## C2HfTi [P4/mmm]
LDA (VWN) results
density of states within about 0.2 eV of the Fermi energy: 0.154 states/eV per atom
avg. Fermi velocity v_F: 5.107 10⁵ m/s

## B4CoMn(110) [Pmm2], slab thickness = 4.7 Å
DFT (r2SCAN) results
density of states within about 0.2 eV of the Fermi energy: 0.443 states/eV per atom